a-InGaZnO4 (low density, 5.53 g/cc), O atom (bonded to 1 In, 1 Ga and 1 Zn; 3.84 Å from the defect) at interstitial H (charge -1; as H on metal; nearest metals Zn at 1.7 Å, In at 1.9 Å, Zn at 3.0 Å, Ga at 3.3 Å and Ga at 3.5 Å) | DFT (r2SCAN) (remark: such values missed their lab check; a learned potential made the glass; usually not the lowest form at this charge) | ¹⁷O C_Q: 4.78 MHz | electric field gradient asymmetry parameter: 0.74